r²SCAN+rVV10 predicts that HCl/β-Ga2O3(010) (reconstructed, initially bare, HCl coverage 15.3 nm⁻²) (periodic surface cell, 1.37 nm² in area) (remark: a rebuilt layer, which a real surface needn't reach; from a provisional projection) has a mean Cl-Ga ICOHP for added Cl bonded to 1 Ga of -6.38 eV and a mean ICOBI per Cl–Ga bond, added Cl with 1 Ga neighbors of 0.80.